PET-OMAD-S (machine-learned potential) run on Sn₂Zn₂SbP₃ (C2) finished: bulk modulus = 62 GPa
r2SCAN meta-GGA run on GaCuMg₂Se₄ (I-42m), +1.6% uniaxial strain along [110] finished: lowest optical phonon at the zone centre (negative if imaginary) = 67.04 cm⁻¹, mean electronic relative permittivity = 6.142, long-wavelength refractive index (mean over directions) = 2.478
HSE12s run on PdSr₃As₄ (Immm), +2.4% biaxial strain in the (001) plane finished: volume = 28.1 Å³ per atom
HSE06 hybrid DFT run on Al₄SbAs₃ (P-43m) finished: calculated band gap = 1.36 eV